Crystal  System  Functional  Remark  Result
3C-SiC  substitutional Mn on the Si site, 3C polytype, q = -2, S = 5/2, ~T$_{d}$  PBEsol on HSE06 geometries  -  total spin-up minus spin-down population of the C atoms 0.59 electrons; total spin-up minus spin-down population of the Mn atoms 3.45 electrons; total spin-up minus spin-down population of the Si atoms 0.96 electrons
baddeleyite-type HfO$_{2}$  substitutional C on the O site adjacent to substitutional Si on the Hf site, net charge -1, electron spin 1/2, host O site with 4 bonds to Hf averaging 2.20 Å, symmetry close to C1  HSE06  this charge is never the stable one  total spin-up minus spin-down population of the C atoms 0.71 electrons; total spin-up minus spin-down population of the Hf atoms 0.10 electrons; total spin-up minus spin-down population of the O atoms 0.18 electrons; total spin-up minus spin-down population of the Si atoms 0.00 electrons